Calculated properties

- BeTi (Pm-3m), Ti(Be)^0 defect, 64 atoms per supercell: HSE06 calculated occupied-unoccupied gap 0.000 eV, largest local spin magnetic moment μ_spin 1.450 Bohr magnetons
- Al2NP (R3m), V(P)^0 defect, 52 atoms per supercell: LDA calculated occupied-unoccupied gap 0.000 eV
- CoCNO2H5Cl2 (C2/c), V(Co)^0 defect, 48 atoms per supercell: rVV10 calculated occupied-unoccupied gap 0.000 eV
- InSb2Se3 (P-3m1), Sb(i)^0 defect, 48 atoms per supercell: vdW-DF-cx calculated occupied-unoccupied gap 0.000 eV
- In3GaPAs3 (P1): LDA calculated occupied-unoccupied gap 0.025 eV
- LaPd3S4 (Pm-3n): SOGGA11 calculated occupied-unoccupied gap 0.000 eV
- FeC6N6H8O2 (C2/m), S substituting for N (next to 2 C), 1 in 12: HISS calculated occupied-unoccupied gap 2.627 eV, net spin magnetic moment per cell 9 Bohr magnetons, largest local spin magnetic moment μ_spin 3.651 Bohr magnetons
- CuInAl4O8 (F-43m), Cu(In)^0 defect, 56 atoms per supercell: WC calculated occupied-unoccupied gap 0.000 eV
- Ba3SiCl2 (Immm), neutral Cl vacancy, 30-atom cell: BEEF-vdW calculated occupied-unoccupied gap 0.000 eV
- In3Ga2N5 (R3m): PBEsol calculated occupied-unoccupied gap 0.019 eV
- TiIrP (P31m): SCAN calculated occupied-unoccupied gap 0.000 eV
- 2H-ScCuO2, Cu-site vanadium, doped with 5.56% vanadium: HSE06 calculated occupied-unoccupied gap 1.590 eV, net spin magnetic moment per cell 2 Bohr magnetons, largest local spin magnetic moment μ_spin 1.500 Bohr magnetons
- Ga6N2P3As (P3m1), V(As)^0 defect, 48 atoms per supercell: HSE06 calculated occupied-unoccupied gap 0.000 eV
- BaIrSbO6 (P312), neutral O vacancy, 27-atom cell: HSE06 calculated occupied-unoccupied gap 0.654 eV, net spin magnetic moment per cell 4 Bohr magnetons, largest local spin magnetic moment μ_spin 1.206 Bohr magnetons
- Rb2NaMnF6 (I4/mmm): DD-RSH-CAM calculated occupied-unoccupied gap 8.700 eV, largest local spin magnetic moment μ_spin 3.583 Bohr magnetons
- ScAgTe2 (P-421m), V(Ag)^0 defect, 32 atoms per supercell: HSE06 (remark: doubtful: the run may have ended in a false, metastable or unconverged electronic or spin state) calculated occupied-unoccupied gap 0.000 eV
- Sn2As2Te5 (P-3m1): r2SCAN+rVV10 calculated occupied-unoccupied gap 0.183 eV
- In3Ga4P5As2 (Cm), P(In)^0 defect (site 3 of 3), 42 atoms per supercell: HSE06 calculated occupied-unoccupied gap 0.555 eV, net spin magnetic moment per cell 0.000 Bohr magnetons, largest local spin magnetic moment μ_spin 0.000 Bohr magnetons
- YInSe3 (R3c), neutral Y vacancy, 30-atom cell: PBEsol calculated occupied-unoccupied gap 0.144 eV
- BaCaCdSb2 (Cmc21), Cd(i)^0 defect, 30 atoms per supercell: PBEsol calculated occupied-unoccupied gap 0.000 eV
- SnGe5Si2 (Amm2), V(Ge)^0 defect (site 3 of 4), 32 atoms per supercell: SCAN+rVV10 calculated occupied-unoccupied gap 0.000 eV
- MgSeO4 (Pnma), H(O) defect (site 3 of 3), 1 in every 32 substituted: r2SCAN calculated occupied-unoccupied gap 1.456 eV
- Ag5InF8 (I-4), V(Ag)^0 defect (11-fold site), 28 atoms per supercell: HSEsol calculated occupied-unoccupied gap 1.167 eV, net spin magnetic moment per cell 1 Bohr magnetons, largest local spin magnetic moment μ_spin 0.578 Bohr magnetons
- SnGe12Si3 (P3m1): PBEsol calculated occupied-unoccupied gap 0.000 eV